{"compound": "AlP₀.₂₅Sb₀.₇₅/AlAs₀.₄₃₇₅P₀.₃₁₂₅Sb₀.₂₅ interface, strained to InP (110)", "method": "HSE06 + SOC", "electron barrier from the first layer into the second [eV]": -0.019, "hole barrier from the first layer into the second [eV]": 0.340, "computed first layer's gap [eV]": 1.117, "computed second layer's gap [eV]": 1.438}
{"compound": "Si₀.₃₇₅Ge₀.₅₃₁₂₅Sn₀.₀₉₃₇₅/Ge interface, strained to Ge (001)", "method": "HSE06 + SOC", "electron barrier from the first layer into the second [eV]": 0.072, "hole barrier from the first layer into the second [eV]": -0.139, "computed first layer's gap [eV]": 0.783, "computed second layer's gap [eV]": 0.716}
{"compound": "GaAs/AlP₀.₆₂₅Sb₀.₃₇₅ interface, strained to GaAs (001)", "method": "HSE06 + SOC", "electron barrier from the first layer into the second [eV]": -0.044, "hole barrier from the first layer into the second [eV]": 0.037, "computed first layer's gap [eV]": 1.304, "computed second layer's gap [eV]": 1.298}
{"compound": "SrSn₀.₅Ti₀.₅O₃/SrSnO₃ interface, strained to PrScO₃ (001)", "method": "a dielectric-dependent hybrid + SOC", "remark": "this method failed a lab check: barrier for electrons", "electron barrier from the first layer into the second [eV]": -1.105}
{"compound": "In₀.₆₂₅Al₀.₃₁₂₅Ga₀.₀₆₂₅Sb/In₀.₇₅Al₀.₂₅As₀.₁₂₅Sb₀.₈₇₅ interface, strained to In₀.₈₁₂₅Ga₀.₁₈₇₅Sb (001)", "method": "HSE06 + SOC", "electron barrier from the first layer into the second [eV]": -0.191, "hole barrier from the first layer into the second [eV]": 0.009, "computed first layer's gap [eV]": 0.528, "computed second layer's gap [eV]": 0.346}
{"compound": "Ge/In0.0625Ga0.9375As0.9375P0.0625 on GaAs(110)", "method": "HSE06 + SOC", "remark": "this method failed a lab check: barrier for electrons", "electron barrier from the first layer into the second [eV]": -0.031}
{"compound": "InSb/MgTe interface, strained to InSb (110)", "method": "HSE06 + SOC", "remark": "this method failed a lab check: barrier for electrons", "electron barrier from the first layer into the second [eV]": 1.314}
{"compound": "GaSb/In₀.₁₂₅Ga₀.₈₇₅As₀.₀₆₂₅Sb₀.₉₃₇₅ interface, strained to GaSb (001)", "method": "HSE06 + SOC", "electron barrier from the first layer into the second [eV]": -0.163, "hole barrier from the first layer into the second [eV]": -0.013, "computed first layer's gap [eV]": 0.589, "computed second layer's gap [eV]": 0.413}